First-principles data

r2SCAN+D4 predicts that sulfur replacing arsenic (site 7 of 7) in monoclinic AlAs$_7$Ga$_5$In (No. 8) (1 in 21) (remark: doubtful) has a substitution energy E$_{sub}$ of 0.53 eV. r2SCAN meta-GGA predicts that As substituting for Te in Ga2S2Te (I41md) (1 in 6) has a substitution energy E$_{sub}$ of 1.28 eV. r2SCAN meta-GGA predicts that tellurium replacing phosphorus (site 5 of 8) in monoclinic ordered In$_{0.625}$Ga$_{0.375}$P (No. 8) (1 in 24) (remark: doubtful) has a substitution energy E$_{sub}$ of 1.09 eV. DFT (PBEsol) gives Ge substituting for Ga in D03 Fe3Ga (Fm-3m) (1 in 8) a substitution energy E$_{sub}$ of -0.20 eV. SevenNet-l3i5 (machine-learned potential) gives selenium replacing bismuth in BGO (bismuth germanate) (1 in 8) a substitution energy E$_{sub}$ of 2.81 eV. HSE06 hybrid DFT gives Sn substituting for Al (next to 6 Rh and 2 Ru) in RuRh5Al6 (Immm) (1 in 12) (remark: doubtful) a substitution energy E$_{sub}$ of 2.24 eV. HSE06 hybrid DFT predicts that antimony replacing germanium in tetragonal GeNbNi (No. 139) (1 in 10) has a substitution energy E$_{sub}$ of 0.97 eV. optB88-vdW gives zirconium replacing strontium in tetragonal Se$_5$Sr$_4$Y (No. 87) (1 in 16) (remark: doubtful: it includes the strain energy of another functional's geometry) a substitution energy E$_{sub}$ of 2.64 eV. SOGGA predicts that C substituting for S in La3Bi2S (P-3m1) (1 in 4) (remark: doubtful: it includes the strain energy of another functional's geometry) has a substitution energy E$_{sub}$ of 5.11 eV. HSE06 hybrid DFT gives tin replacing arsenic (next to 4 In) in orthorhombic AlAs$_2$In$_3$Sb$_2$ (No. 25) (1 in 8) (remark: doubtful: it includes the strain energy of another functional's geometry) a substitution energy E$_{sub}$ of 1.59 eV. PET-OMat-S (machine-learned potential) gives lithium replacing magnesium (site 3 of 5) in hexagonal Mg$_{15}$Sc (No. 187) (1 in 45) a substitution energy E$_{sub}$ of 0.06 eV. HSE06 hybrid DFT predicts that sulfur replacing chlorine in monoclinic Cl$_2$O$_5$Sb$_4$ (No. 14) (1 in 8) has a substitution energy E$_{sub}$ of 2.59 eV. SevenNet-l3i5 (machine-learned potential) gives mercury replacing aluminum in rhombohedral AgAl$_3$Ti$_2$ (No. 166) (1 in 12) a substitution energy E$_{sub}$ of 0.74 eV. GAM predicts that Cd substituting for Mg (site 2 of 5) in Mg14InSn (P4/mmm) (1 in 28) has a substitution energy E$_{sub}$ of -0.09 eV. DFT (PBEsol) predicts that aluminum replacing cobalt in L12 Co$_3$V (1 in 24) has a substitution energy E$_{sub}$ of -0.34 eV. BLYP predicts that germanium replacing antimony in rhombohedral CNb$_2$Sb (No. 166) (1 in 13) (remark: doubtful: it includes the strain energy of another functional's geometry) has a substitution energy E$_{sub}$ of 0.00 eV. r2SCAN meta-GGA predicts that yttrium replacing lanthanum (16-fold site) in rhombohedral Al$_7$La$_6$ (No. 166) (1 in 12) has a substitution energy E$_{sub}$ of 0.14 eV. DFT (PBEsol) gives germanium replacing aluminum (site 2 of 2) in tetragonal Al$_2$FeMn (No. 119) (1 in 18) a substitution energy E$_{sub}$ of 0.14 eV. HSE06 hybrid DFT gives hafnium replacing scandium (site 1 of 4) in tetragonal In$_2$Sc$_9$Zr (No. 123) (1 in 18) a substitution energy E$_{sub}$ of -0.01 eV. r2SCAN+D3(BJ)-ATM predicts that phosphorus replacing nitrogen in KDP-type AsH$_6$NO$_4$ (1 in 4) has a substitution energy E$_{sub}$ of 3.23 eV. DFT-LDA predicts that germanium replacing carbon (next to 3 Mo and 3 Zr) in rhombohedral C$_4$MoTiZr$_2$ (No. 160) (1 in 16) (remark: doubtful: it includes the strain energy of another functional's geometry) has a substitution energy E$_{sub}$ of 1.90 eV. DFT (PBEsol) predicts that potassium replacing barium (14-fold site) in hexagonal Al$_5$Ba$_4$InSr (No. 187) (1 in 12) (remark: doubtful) has a substitution energy E$_{sub}$ of 1.15 eV. BEEF-vdW gives Sc substituting for Y in Y2Pd9Te (P4/mmm) (1 in 4) (remark: doubtful: it includes the strain energy of another functional's geometry) a substitution energy E$_{sub}$ of 0.19 eV. HSE06 hybrid DFT predicts that antimony replacing tellurium in rhombohedral Ge$_7$S$_2$Se$_4$Te (No. 160) (1 in 4) has a substitution energy E$_{sub}$ of 0.68 eV. optPBE-vdW predicts that tantalum replacing aluminum in tetragonal AlCuPt$_2$ (No. 123) (1 in 8) has a substitution energy E$_{sub}$ of 0.90 eV. MACE-MPA-0+D3(BJ) (machine-learned potential) gives cadmium replacing silver (site 1 of 2) in tetragonal Ag$_2$GeHgTe$_4$ (No. 82) (1 in 8) a substitution energy E$_{sub}$ of -0.47 eV. r2SCAN+rVV10 predicts that tellurium replacing phosphorus (site 1 of 5) in monoclinic beryllium diphosphide (No. 15) (1 in 16) has a substitution energy E$_{sub}$ of 1.83 eV. r2SCAN meta-GGA predicts that lithium replacing palladium (next to 3 La and 6 Zn) in monoclinic La$_3$Pd$_4$Zn$_4$ (No. 12) (1 in 12) has a substitution energy E$_{sub}$ of 1.55 eV. PET-MAD-S 1.6 (machine-learned potential) gives hafnium replacing niobium (site 2 of 2) in rhombohedral C$_5$Nb$_2$Ti$_2$W (No. 160) (1 in 8) a substitution energy E$_{sub}$ of -0.98 eV. r2SCAN+rVV10 gives iron replacing rhodium in cubic Ir$_6$RhTi (No. 225) (1 in 4) (remark: doubtful) a substitution energy E$_{sub}$ of -0.11 eV. DFT (PBEsol) gives sodium replacing strontium in rhombohedral Ir$_3$RhSr$_2$ (No. 166) (1 in 8) a substitution energy E$_{sub}$ of 1.43 eV. optB88-vdW predicts that germanium replacing arsenic (site 1 of 2) in orthorhombic ordered LaAs$_{0.8}$Sb$_{0.2}$ (No. 71) (1 in 12) has a substitution energy E$_{sub}$ of 2.08 eV.